DFT results

Calculations on Pd7B3 (space group P6_3mc, hexagonal) (face: (1 0 0), rich: B) with GGA-PBEsol yield a γ_(100) (most stable termination, B-rich limit) of 1.79 J m⁻² and a work function of the energetically preferred (100) termination in the boron-rich limit of 4.81 eV.
Calculations on CrB-type tungsten monoboride (face: (1 0 0), rich: B) with r²SCAN yield a γ_(100) (most stable termination, B-rich limit) of 3.36 J m⁻² and a work function of the energetically preferred (100) termination in the boron-rich limit of 5.31 eV.